Ge₉C (R3m), +0.8% strain applied along the [0001] axis; PBEsol; density of states within about 0.2 eV of the Fermi level 0.084 states/eV per atom; energy relative to the unstrained cell 0.665 meV/atom; uniaxial stress, positive in tension 1.269 GPa
Co3PdNi8 (C2/m); HSE06 (remark: doubtful: the cell isn't fully relaxed); volume 11.8 Å³ per atom
copper iodide (CuI) (C2/m); r2SCAN+D3(BJ); calculated smallest direct gap 2.176 eV [measured: CuI (F-43m): band gap = 2.95 eV (298 K)]
Gd₃ScO (Pm3̄m), +1.2% equibiaxial strain in (001); PBEsol (remark: not the ground state); density of states within about 0.2 eV of the Fermi level 1.053 states/eV per atom; spin polarisation near the Fermi level -28.90 %; largest spin moment on one atom 6.963 μB; energy relative to the unstrained cell 2.167 meV/atom; mean in-plane stress, positive in tension 1.222 GPa
NbSn₃S₈ (P3̄m1), at 2 GPa; PBEsol+DMFT; largest lasting moment of a d shell in the paramagnet 0.368 μB; largest instantaneous moment of a d shell 1.668 μB; mass enhancement of the quasiparticles 1.206
InAl₃P₂Sb₂ (R3m), +1.5% equibiaxial strain in (0001); r2SCAN; volume 26.7 Å³ per atom
Na₂GeMoN₄ (I4̄), +1.6% strain applied along the [001] axis; r2SCAN; volume 14.2 Å³ per atom
V₂Nb₅ (R3̄m); HSE06; calculated band gap 0.00 eV